First-principles data

Task: estimate the r2SCAN+rVV10 result for AgCo6Ni (P4/mmm).
Answer: total magnetic moment per atom 1.52 μ_B/atom

Q: What does PBEsol give for Fe3Pt4In (Pmmm)?
A: The total magnetic moment per atom is 1.21 μ_B/atom.